Computed values

- ZB GaAs, I_As, charge +2, no free-carrier scattering, 1e20 defects/cm³: r²SCAN + T-matrix and Boltzmann transport (remark: this method missed its lab check on dopants that give free carriers; the defect's scattering is probably a little low) lattice thermal conductivity at 300 K with defect scattering from force-constant changes only 26.3 W m-1 K-1
- zinc-blende Ge0.5Si0.5, Se_Ge, ordered model, charge +2, no free-carrier scattering, 1e20 defects/cm³: r²SCAN + T-matrix and Boltzmann transport (remark: this method missed its lab check on dopants that give free carriers; the real, disordered material conducts heat much less well) phonon thermal conductivity at 300 K with the defect's mass mismatch but unchanged force constants 126 W m-1 K-1, lattice thermal conductivity at 300 K with defect scattering from force-constant changes only 96.2 W m-1 K-1
- 3C-SiC (F-43m), W on C's site, charge +4, W relaxed off the site, like an interstitial beside a vacancy, no free-carrier scattering, 1e20 defects/cm³: r²SCAN + T-matrix and Boltzmann transport (remark: this method missed its lab check on dopants that give free carriers; the defect's scattering is probably a little low; may not be converged in the phonon mesh) lattice thermal conductivity at 300 K with defect scattering from force-constant changes only 163 W m-1 K-1
- MgO (No. 225), Bi_Mg, charge +1, no free-carrier scattering: PBEsol (partly with r²SCAN force constants) + T-matrix and Boltzmann transport (remark: the same calculation in r2SCAN missed its lab check on dopants that give free carriers; the defect's scattering is probably a little low) phonon thermal conductivity at 300 K and a defect density of 1 × 10¹⁷ cm⁻³ 54.2 W m-1 K-1, phonon heat conductivity for 1 × 10¹⁸ defects per cubic centimetre at 300 K 53.6 W m-1 K-1, κL at 300 K with 1 × 10¹⁹ defects/cm³ 49.3 W m-1 K-1, phonon thermal conductivity at 300 K and a defect density of 1 × 10²⁰ cm⁻³ 32.7 W m-1 K-1, phonon thermal conductivity at 300 K and a defect density of 1 × 10²¹ cm⁻³ 11.1 W m-1 K-1
- monoclinic HfO2, La_Hf, charge -1, no free-carrier scattering, 1e20 defects/cm³, axes a < b < c: PBEsol (partly with r²SCAN force constants) + T-matrix and Boltzmann transport (remark: the same calculation in r2SCAN missed its lab check on dopants that give free carriers; the defect's scattering is probably a little low; the host's anharmonic force constants fit less well than usual) κL along a at 300 K 11.1 W m-1 K-1, lattice thermal conductivity along the b axis at 300 K 12.8 W m-1 K-1, lattice thermal conductivity perpendicular to the ab plane at 300 K 9.53 W m-1 K-1
- zinc-blende AlP, W_Al, charge +1, 2 unpaired electrons, no free-carrier scattering, 1e20 defects/cm³: r²SCAN + T-matrix and Boltzmann transport (remark: this method missed its lab check on dopants that give free carriers; the defect's scattering is probably a little low; leaves out scattering by the defect's spin or reorientation) κ_lat at 300 K with boundary scattering (L = 20 nm) 10.4 W m-1 K-1, κ_lat at 300 K with boundary scattering (L = 100 nm) 19.0 W m-1 K-1, κ_lat at 300 K with boundary scattering (L = 1000 nm) 27.0 W m-1 K-1
- ZnInGaO4 (R3m), Ta on Ga's site, ordered model, charge +2, no free-carrier scattering, 1e20 defects/cm³, averaged over directions: HSE06 (partly with r²SCAN force constants) + T-matrix and Boltzmann transport (remark: the same calculation in r2SCAN missed its lab check on dopants that give free carriers; the defect's scattering is probably a little low; the real, disordered material conducts heat much less well) κ_lat at 300 K with boundary scattering (L = 20 nm) 5.00 W m-1 K-1, κ_lat at 300 K with boundary scattering (L = 100 nm) 8.49 W m-1 K-1, κ_lat at 300 K with boundary scattering (L = 1000 nm) 14.1 W m-1 K-1
- zinc-blende BP (F-43m), Zr on B's site, charge +1, Zr relaxed off the site, no free-carrier scattering, 1e20 defects/cm³: PBEsol (partly with r²SCAN force constants) + T-matrix and Boltzmann transport (remark: the same calculation in r2SCAN missed its lab check on dopants that give free carriers; from a small supercell, whose images affect the defect strongly) phonon thermal conductivity at 300 K with the defect's mass mismatch but unchanged force constants 155 W m-1 K-1, lattice thermal conductivity at 300 K with defect scattering from force-constant changes only 179 W m-1 K-1
- wurtzite AlN (No. 186), Pd_Al, neutral, 3 unpaired electrons, averaged over directions: PBEsol (partly with r²SCAN force constants) + T-matrix and Boltzmann transport (remark: the same calculation in r2SCAN missed its lab check; leaves out scattering by the defect's spin or reorientation) phonon thermal conductivity at 300 K and a defect density of 1 × 10¹⁷ cm⁻³ 310 W m-1 K-1, phonon heat conductivity for 1 × 10¹⁸ defects per cubic centimetre at 300 K 295 W m-1 K-1, κL at 300 K with 1 × 10¹⁹ defects/cm³ 241 W m-1 K-1, phonon thermal conductivity at 300 K and a defect density of 1 × 10²⁰ cm⁻³ 122 W m-1 K-1, phonon thermal conductivity at 300 K and a defect density of 1 × 10²¹ cm⁻³ 34.7 W m-1 K-1
- wurtzite InN (P63mc), Mg on In's site, charge -1, no free-carrier scattering, 1e20 defects/cm³, averaged over directions: HSE06 (partly with r²SCAN force constants) + T-matrix and Boltzmann transport (remark: the same calculation in r2SCAN missed its lab check on dopants that give free carriers; the defect's scattering is probably a little low) lattice thermal conductivity at 300 K with defect scattering from force-constant changes only 105 W m-1 K-1
- β-Si3N4, H_N, 2c (on the threefold axis) N site, neutral, H relaxed off the site, 1e20 defects/cm³, averaged over directions: r²SCAN + T-matrix and Boltzmann transport (remark: this method missed its lab check; this method makes the pure crystal's conductivity far too high; rough, as an atom is too loosely held to be harmonic) κ_lat at 300 K with boundary scattering (L = 20 nm) 17.7 W m-1 K-1, κ_lat at 300 K with boundary scattering (L = 100 nm) 32.5 W m-1 K-1, κ_lat at 300 K with boundary scattering (L = 1000 nm) 50.5 W m-1 K-1
- ZB InP, O_P, charge +1, no free-carrier scattering: r²SCAN + T-matrix and Boltzmann transport (remark: this method missed its lab check on dopants that give free carriers; the defect's scattering is probably a little low; the change in the bonds probably reaches beyond the atoms calculated) phonon thermal conductivity at 300 K and a defect density of 1 × 10¹⁷ cm⁻³ 64.2 W m-1 K-1, phonon heat conductivity for 1 × 10¹⁸ defects per cubic centimetre at 300 K 63.7 W m-1 K-1, κL at 300 K with 1 × 10¹⁹ defects/cm³ 59.7 W m-1 K-1, phonon thermal conductivity at 300 K and a defect density of 1 × 10²⁰ cm⁻³ 41.4 W m-1 K-1, phonon thermal conductivity at 300 K and a defect density of 1 × 10²¹ cm⁻³ 19.5 W m-1 K-1
- diamond cubic Si (Fd-3m), Fe on Si's site, charge -1, 1 unpaired electron, no free-carrier scattering, 1e20 defects/cm³: r²SCAN + T-matrix and Boltzmann transport (remark: this method missed its lab check on dopants that give free carriers; leaves out scattering by the defect's spin or reorientation; rough, as its electronic state depends on the k-points) phonon thermal conductivity at 300 K with the defect's mass mismatch but unchanged force constants 124 W m-1 K-1, lattice thermal conductivity at 300 K with defect scattering from force-constant changes only 47.0 W m-1 K-1
- c-BN, Sn_B, charge +1, no free-carrier scattering, 1e20 defects/cm³: r²SCAN + T-matrix and Boltzmann transport (remark: this method missed its lab check on dopants that give free carriers; the defect's scattering is probably a little low) κ_lat at 300 K with boundary scattering (L = 20 nm) 55.9 W m-1 K-1, κ_lat at 300 K with boundary scattering (L = 100 nm) 134 W m-1 K-1, κ_lat at 300 K with boundary scattering (L = 1000 nm) 217 W m-1 K-1
- diamond-cubic Ge, B_Ge, charge -1, no free-carrier scattering, 1e20 defects/cm³: r²SCAN + T-matrix and Boltzmann transport (remark: this method missed its lab check on dopants that give free carriers) κ_lat at 300 K with boundary scattering (L = 20 nm) 7.15 W m-1 K-1, κ_lat at 300 K with boundary scattering (L = 100 nm) 14.7 W m-1 K-1, κ_lat at 300 K with boundary scattering (L = 1000 nm) 27.2 W m-1 K-1
- zinc-blende BAs, P_B, charge +2, no free-carrier scattering, 1e20 defects/cm³: PBEsol (partly with r²SCAN force constants) + T-matrix and Boltzmann transport (remark: the same calculation in r2SCAN missed its lab check on dopants that give free carriers; from a small supercell, whose images affect the defect strongly) κ_lat at 300 K with boundary scattering (L = 20 nm) 20.5 W m-1 K-1, κ_lat at 300 K with boundary scattering (L = 100 nm) 65.2 W m-1 K-1, κ_lat at 300 K with boundary scattering (L = 1000 nm) 166 W m-1 K-1
- cubic diamond (C), H_C, neutral, 1 unpaired electron, H relaxed off the site, 1e20 defects/cm³: HSE06 (partly with r²SCAN force constants) + T-matrix and Boltzmann transport (remark: the same calculation in r2SCAN missed its lab check; leaves out scattering by the defect's spin or reorientation; from a small supercell, whose images affect the defect strongly) phonon thermal conductivity at 300 K with the defect's mass mismatch but unchanged force constants 1850 W m-1 K-1, lattice thermal conductivity at 300 K with defect scattering from force-constant changes only 698 W m-1 K-1
- wurtzite ZnO (No. 186), As_O, charge -1, no free-carrier scattering, 1e20 defects/cm³, averaged over directions: r²SCAN + T-matrix and Boltzmann transport (remark: this method missed its lab check on dopants that give free carriers) phonon thermal conductivity at 300 K with the defect's mass mismatch but unchanged force constants 42.3 W m-1 K-1
- bixbyite In2O3 (Ia-3), As on In's site, S6-symmetric In site, charge +2, no free-carrier scattering: r²SCAN + T-matrix and Boltzmann transport (remark: this method missed its lab check on dopants that give free carriers; the defect's scattering is probably a little low) phonon thermal conductivity at 300 K and a defect density of 1 × 10¹⁷ cm⁻³ 13.4 W m-1 K-1, phonon heat conductivity for 1 × 10¹⁸ defects per cubic centimetre at 300 K 13.4 W m-1 K-1, κL at 300 K with 1 × 10¹⁹ defects/cm³ 13.3 W m-1 K-1, phonon thermal conductivity at 300 K and a defect density of 1 × 10²⁰ cm⁻³ 12.4 W m-1 K-1, phonon thermal conductivity at 300 K and a defect density of 1 × 10²¹ cm⁻³ 8.93 W m-1 K-1
- α-Ga2O3 (No. 167), As_Ga, charge +2, no free-carrier scattering, averaged over directions: PBEsol (partly with r²SCAN force constants) + T-matrix and Boltzmann transport (remark: the same calculation in r2SCAN missed its lab check on dopants that give free carriers; the defect's scattering is probably a little low) phonon thermal conductivity at 300 K and a defect density of 1 × 10¹⁷ cm⁻³ 15.3 W m-1 K-1, phonon heat conductivity for 1 × 10¹⁸ defects per cubic centimetre at 300 K 15.2 W m-1 K-1, κL at 300 K with 1 × 10¹⁹ defects/cm³ 15.2 W m-1 K-1, phonon thermal conductivity at 300 K and a defect density of 1 × 10²⁰ cm⁻³ 14.4 W m-1 K-1, phonon thermal conductivity at 300 K and a defect density of 1 × 10²¹ cm⁻³ 10.9 W m-1 K-1
- m-ZrO2, As_Zr, charge -1, no free-carrier scattering, 1e20 defects/cm³, axes a < b < c: PBEsol (partly with r²SCAN force constants) + T-matrix and Boltzmann transport (remark: the same calculation in r2SCAN missed its lab check on dopants that give free carriers; the defect's scattering is probably a little low; the host's anharmonic force constants fit less well than usual) κL along a at 300 K 9.54 W m-1 K-1, lattice thermal conductivity along the b axis at 300 K 11.4 W m-1 K-1, lattice thermal conductivity perpendicular to the ab plane at 300 K 8.53 W m-1 K-1
- cubic GaSb, Ge_Ga, charge +1, no free-carrier scattering, 1e20 defects/cm³: PBEsol (partly with r²SCAN force constants) + T-matrix and Boltzmann transport (remark: the same calculation in r2SCAN missed its lab check on dopants that give free carriers; the change in the bonds probably reaches beyond the atoms calculated; the host's gap nearly or wholly closes in this functional) phonon thermal conductivity at 300 K with the defect's mass mismatch but unchanged force constants 29.9 W m-1 K-1
- alpha-GaN, N vacancy, charge +3, no free-carrier scattering, 1e20 defects/cm³: r²SCAN + T-matrix and Boltzmann transport (remark: this method missed its lab check on dopants that give free carriers; the defect's scattering is probably a little low; a lower structure may have been missed; this charge state may not be the stable one) phonon thermal conductivity normal to the c-axis at 300 K 94.5 W m-1 K-1, κL ∥ c at 300 K 91.7 W m-1 K-1
- wurtzite BeO, H_i, charge +1, no free-carrier scattering, 1e20 defects/cm³: PBEsol (partly with r²SCAN force constants) + T-matrix and Boltzmann transport (remark: the same calculation in r2SCAN missed its lab check on dopants that give free carriers; the defect's scattering is probably a little low; rough, as an atom is too loosely held to be harmonic) phonon thermal conductivity normal to the c-axis at 300 K 178 W m-1 K-1, κL ∥ c at 300 K 167 W m-1 K-1